Calculated properties

crystal  space group  case  theory  result
MnIr3Al2  P-3m1, no. 164  up-down-up-down spin configuration  r2SCAN  largest on-site spin moment 3.858 Bohr magnetons; E − E(FM start) 44.18 meV per Mn atom
LiRhCo2C  P4/mmm  -  PBEsol  net magnetization 0.38 Bohr magnetons per atom